Simulation summary

Compound; Method; Remark; log₁₀ reaction probability per collision (100 °C, high-pressure limit); log₁₀ reaction probability per collision (200 °C, high-pressure limit); log₁₀ reaction probability per collision (300 °C, high-pressure limit); log₁₀ reaction probability per collision (400 °C, high-pressure limit)
gas-phase protonolysis MoO₂Br₂ + CH₃C(O)OH → MoO₂(CH₃C(O)O)Br + HBr; transition-state theory with Eckart tunneling on ωB97M-V//ωB97X-D3(BJ); this method missed its lab check on rates; -9.9; -9.0; -8.5; -8.0
exchange reaction Ta(CH₃)₃I₂(g) + Al(CH₃)₃(g) → Ta(CH₃)₄I(g) + Al(CH₃)₂I(g); transition-state theory with Eckart tunneling on ωB97M-V//ωB97X-D3(BJ); "not checked against measurements; a lower saddle may exist; overstated, as the saddle lies below the reactants"; -4.7; -4.9; -5.1; -5.1
the gas-phase protolysis WH2(CH3)4 + H2 → WH3(CH3)3 + CH4; transition-state theory with Eckart tunneling on ωB97M-V//ωB97X-D3(BJ); this method missed its lab check on rates; -11.3; -9.8; -8.8; -8.1
gas-phase reaction of SiF₄ and Si(CH₃)₃(N(CH₃)₂) yielding SiF₃N(CH₃)₂ and SiF(CH₃)₃; transition-state theory with Eckart tunneling on ωB97M-V//ωB97X-D3(BJ); not checked against measurements; -14.8; -13.1; -12.0; -11.2